Simulation summary

[rev-vdW-DF2 on r2SCAN+rVV10 geometries] a-SiO2 with OH:Si = 1:6 (Si36O75H6 cell), reaction Si-O + H2S → Si-SH + H-O of one molecule with one Si-O bond, one site picked for a low-lying product, d(Si–O) = 1.61 Å, ∠Si–O–Si = 141°, attacked Si bound to 4 O, leaving O to 2 Si (remark: barely checked against measurements; the glass is a bond-switching model; probably about 0.2 eV too low, to judge by coupled cluster on molecules): TS energy (relative to the isolated molecule and bare glass) = 1.29 eV, ETS − E(lowest state of the molecule beside the bond) = 1.50 eV
[HSE06 (partly with r2SCAN force constants) + T-matrix and Boltzmann transport] aluminum nitride (AlN), Ni_Al, charge state -2, 1 unpaired electron, free-carrier scattering neglected, defect concentration 1×10²⁰ cm⁻³, directionally averaged (remark: the same calculation in r2SCAN missed its lab check on dopants that give free carriers; the defect's scattering is probably a little low; leaves out scattering by the defect's spin or reorientation; rough, as an atom is too loosely held to be harmonic): lattice thermal conductivity at 300 K with a boundary scattering length of 20 nm = 27.2 W/(m K), lattice thermal conductivity at 300 K with a boundary scattering length of 100 nm = 55.2 W/(m K), lattice thermal conductivity at 300 K with a boundary scattering length of 1000 nm = 91.7 W/(m K)